rev-vdW-DF2 gives gaseous Hf(C15H27NSi)(C5H5)(Me) (C15H27NSi has SMILES Cc1c(C)c(C)[c-]([Si](C)(C)[N-]C(C)(C)C)c1C) (from the crystal with space group Pna21, 4 formula units per primitive cell, hypothetical packing copied from the Zr analogue, an ordered model of a disordered crystal) a dipole moment μ of 1.65 D, an average hafnium–nitrogen bond length of 2.120 Å and an average hafnium–carbon bond length of 2.509 Å.
scalar-relativistic r2SCAN predicts that a pair of neutral Br and Os atoms in vacuum (lowest state identified, negative values mean the osmium end is negative) has a dipole moment with the atoms 0.8 Å apart of -1.95 D, a dipole moment with the atoms 0.9 Å apart of -1.09 D, a dipole moment with the atoms 1 Å apart of -1.78 D, a dipole moment with the atoms 1.1 Å apart of -1.51 D, a dipole moment with the atoms 1.2 Å apart of -0.92 D and a dipole moment with the atoms 1.3 Å apart of -0.55 D.
scalar-relativistic r2SCAN gives an isolated pair of neutral B and Cs atoms (lowest electronic state found, positive if the Cs end is positive) a dipole moment with the atoms 1.2 Å apart of 5.70 D, a dipole moment with the atoms 1.3 Å apart of 6.25 D, a dipole moment with the atoms 1.4 Å apart of 6.64 D, a dipole moment with the atoms 1.5 Å apart of 6.82 D, a dipole moment with the atoms 1.6 Å apart of 6.80 D and a dipole moment with the atoms 1.8 Å apart of 6.60 D.
scalar-relativistic r2SCAN predicts that an isolated pair of neutral Cs and Bi atoms (lowest electronic state found, positive if the Bi end is positive) has a dipole moment with the atoms 2.6 Å apart of -7.38 D, a dipole moment with the atoms 2.8 Å apart of -7.95 D and a dipole moment with the atoms 3 Å apart of -8.89 D.
rev-vdW-DF2 predicts that gaseous Pt(acac)2 (from the crystal with space group P-1, 1 formula unit per primitive cell) has a dipole moment μ of 0.00 D, a lowest harmonic frequency of 40 1/cm and an average platinum–oxygen bond length of 1.991 Å.
scalar-relativistic r2SCAN predicts that an isolated pair of neutral Se and Zr atoms (lowest electronic state found, positive if the Zr end is positive) has a dipole moment with the atoms 1.3 Å apart of -1.40 D, a dipole moment with the atoms 1.4 Å apart of -0.34 D, a dipole moment with the atoms 1.5 Å apart of 0.79 D, a dipole moment with the atoms 1.6 Å apart of 1.64 D, a dipole moment with the atoms 1.8 Å apart of 2.94 D and a dipole moment with the atoms 2 Å apart of 3.97 D.
PBE0-D3(BJ) predicts that gaseous Zr(NiPr2)4 has an electric dipole moment of 0.54 D, an ε_HOMO of -5.45 eV, a calculated energy difference between the LUMO and the HOMO of 5.14 eV, a ZPE correction to the electronic energy of 2048.7 kJ/mol, a standard molar entropy at 298 K of 947 J/(mol K) and a wavenumber of the strongest IR-active mode in the harmonic approximation of 3053 1/cm.
scalar-relativistic r2SCAN gives a pair of neutral Mn and Pd atoms in vacuum (lowest state identified, negative values mean the palladium end is negative) a dipole moment with the atoms 2 Å apart of -0.83 D.
PBE0-D3(BJ) gives gaseous MnCp(CO)2(PMe3) an electric dipole moment of 4.18 D, an ε_HOMO of -5.88 eV, a calculated energy difference between the LUMO and the HOMO of 5.48 eV, a ZPE correction to the electronic energy of 573.8 kJ/mol, a standard molar entropy at 298 K of 519 J/(mol K) and a wavenumber of the strongest IR-active mode in the harmonic approximation of 1996 1/cm.
ωB97M-V without VV10//ωB97X-D3(BJ) predicts that gaseous RuBr(CO)4 (name: bromotetracarbonylruthenium) has a μ of 3.37 D.
PBE0-D3(BJ) predicts that gaseous Ru(C6H6)(chd) (chd: 1,3-cyclohexadiene) has an electric dipole moment of 1.79 D, an ε_HOMO of -5.39 eV, a calculated energy difference between the LUMO and the HOMO of 5.12 eV, a ZPE correction to the electronic energy of 597.6 kJ/mol, a standard molar entropy at 298 K of 427 J/(mol K) and a wavenumber of the strongest IR-active mode in the harmonic approximation of 3018 1/cm.
ωB97M-V without VV10//ωB97X-D3(BJ) gives gaseous Ir(MeCp)(C2H4)2 (name: bis(ethylene)(methylcyclopentadienyl)iridium) a μ of 1.99 D.
scalar-relativistic r2SCAN gives a pair of neutral Ti and W atoms in vacuum (lowest state identified, negative values mean the tungsten end is negative) a dipole moment with the atoms 0.3 Å apart of 0.15 D, a dipole moment with the atoms 0.35 Å apart of 3.46 D, a dipole moment with the atoms 0.4 Å apart of 1.84 D, a dipole moment with the atoms 0.45 Å apart of -0.64 D, a dipole moment with the atoms 0.5 Å apart of -2.64 D and a dipole moment with the atoms 0.6 Å apart of -3.17 D.
ωB97M-V without VV10//ωB97X-D3(BJ) gives gaseous ReO(NH2) (name: amidooxorhenium) a μ of 3.85 D.
PBE0-D3(BJ) gives gaseous ZnHMe an electric dipole moment of 0.49 D, an ε_HOMO of -7.56 eV, a calculated energy difference between the LUMO and the HOMO of 7.21 eV, a ZPE correction to the electronic energy of 108.8 kJ/mol, a standard molar entropy at 298 K of 253 J/(mol K) and a wavenumber of the strongest IR-active mode in the harmonic approximation of 1940 1/cm.
ωB97M-V without VV10//ωB97X-D3(BJ) gives gaseous OF2 (name: oxygen difluoride) a μ of 0.30 D.
PBE0-D3(BJ) gives gaseous AlMe2(iPr) an electric dipole moment of 0.20 D, an ε_HOMO of -6.77 eV, a calculated energy difference between the LUMO and the HOMO of 6.21 eV, a ZPE correction to the electronic energy of 428.1 kJ/mol, a standard molar entropy at 298 K of 429 J/(mol K) and a wavenumber of the strongest IR-active mode in the harmonic approximation of 742 1/cm.
PBE0-D3(BJ) gives gaseous HfCl3(OCH2CF3) an electric dipole moment of 2.41 D, an ε_HOMO of -9.43 eV, a calculated energy difference between the LUMO and the HOMO of 7.88 eV, a ZPE correction to the electronic energy of 134.0 kJ/mol, a standard molar entropy at 298 K of 492 J/(mol K) and a wavenumber of the strongest IR-active mode in the harmonic approximation of 1239 1/cm.
PBE0-D3(BJ) gives gaseous Ni(CO)3(NH3) an electric dipole moment of 4.99 D, an ε_HOMO of -6.59 eV, a calculated energy difference between the LUMO and the HOMO of 5.24 eV, a ZPE correction to the electronic energy of 164.5 kJ/mol, a standard molar entropy at 298 K of 413 J/(mol K) and a wavenumber of the strongest IR-active mode in the harmonic approximation of 2094 1/cm.
PBE0-D3(BJ) predicts that gaseous ReCl2 has an electric dipole moment of 0.00 D, an ε_HOMO of -7.20 eV, a calculated energy difference between the LUMO and the HOMO of 3.53 eV, a ZPE correction to the electronic energy of 5.3 kJ/mol, a standard molar entropy at 298 K of 303 J/(mol K) and a wavenumber of the strongest IR-active mode in the harmonic approximation of 388 1/cm.
scalar-relativistic r2SCAN gives a pair of neutral Sc and Ir atoms in vacuum (lowest state identified, negative values mean the iridium end is negative) a dipole moment with the atoms 1.3 Å apart of -4.92 D, a dipole moment with the atoms 1.4 Å apart of -4.84 D, a dipole moment with the atoms 1.5 Å apart of -4.74 D, a dipole moment with the atoms 1.6 Å apart of -4.71 D and a dipole moment with the atoms 1.8 Å apart of -4.96 D.
ωB97M-V without VV10//ωB97X-D3(BJ) gives gaseous TaCl3(OMe) (name: trichloro(methoxo)tantalum) a μ of 3.75 D.
scalar-relativistic r2SCAN predicts that a pair of neutral Hg and Bi atoms in vacuum (lowest state identified, negative values mean the bismuth end is negative) has a dipole moment with the atoms 0.45 Å apart of 0.59 D, a dipole moment with the atoms 0.5 Å apart of 1.64 D, a dipole moment with the atoms 0.6 Å apart of 1.40 D, a dipole moment with the atoms 0.7 Å apart of 1.45 D, a dipole moment with the atoms 0.8 Å apart of -0.91 D and a dipole moment with the atoms 0.9 Å apart of -3.25 D.
PBE0-D3(BJ) gives gaseous Si(GeH3)Cl3 an electric dipole moment of 1.58 D, an ε_HOMO of -8.50 eV, a calculated energy difference between the LUMO and the HOMO of 7.77 eV, a ZPE correction to the electronic energy of 76.7 kJ/mol, a standard molar entropy at 298 K of 384 J/(mol K) and a wavenumber of the strongest IR-active mode in the harmonic approximation of 591 1/cm.
ωB97X-D3(BJ) predicts that gaseous MoCl3 has a dipole moment μ of 0.00 D.
ωB97X-D3(BJ) gives gaseous Cu(hfac)(vtms) (hfac: hexafluoroacetylacetonate, vtms: vinyltrimethylsilane, SiC5H12) a dipole moment μ of 4.08 D.
PBE0-D3(BJ) gives gaseous GeHF3 an electric dipole moment of 2.54 D, an ε_HOMO of -11.40 eV, a calculated energy difference between the LUMO and the HOMO of 10.54 eV, a ZPE correction to the electronic energy of 39.8 kJ/mol, a standard molar entropy at 298 K of 295 J/(mol K) and a wavenumber of the strongest IR-active mode in the harmonic approximation of 760 1/cm.
PBE0-D3(BJ) gives gaseous [BH2(OiPr)]2 an electric dipole moment of 1.41 D, an ε_HOMO of -7.48 eV, a calculated energy difference between the LUMO and the HOMO of 7.34 eV, a ZPE correction to the electronic energy of 645.5 kJ/mol, a standard molar entropy at 298 K of 438 J/(mol K) and a wavenumber of the strongest IR-active mode in the harmonic approximation of 2572 1/cm.
rev-vdW-DF2 predicts that gaseous AlC11H16NO, the monomer of Al2(C9H10NO)2(Me)4 (C9H10NO has SMILES [O-]C1CCCc2cccnc21) (from the crystal with space group C2, 1 formula unit per primitive cell, an ordered model of a disordered crystal) has a dipole moment μ of 6.68 D.
ωB97M-V without VV10//ωB97X-D3(BJ) gives gaseous NiCl2(py) (name: dichloro(pyridine)nickel) a μ of 7.64 D.
scalar-relativistic r2SCAN predicts that a pair of neutral Pb and Bi atoms in vacuum (lowest state identified, negative values mean the bismuth end is negative) has a dipole moment with the atoms 1.6 Å apart of 0.01 D, a dipole moment with the atoms 1.8 Å apart of -0.20 D, a dipole moment with the atoms 2 Å apart of -0.43 D, a dipole moment with the atoms 2.2 Å apart of -0.71 D, a dipole moment with the atoms 2.4 Å apart of -1.03 D and a dipole moment with the atoms 2.6 Å apart of -1.10 D.
PBE0-D3(BJ) gives gaseous InCl3(PH3) an electric dipole moment of 5.82 D, an ε_HOMO of -8.77 eV, a calculated energy difference between the LUMO and the HOMO of 6.83 eV, a ZPE correction to the electronic energy of 78.2 kJ/mol, a standard molar entropy at 298 K of 416 J/(mol K) and a wavenumber of the strongest IR-active mode in the harmonic approximation of 372 1/cm.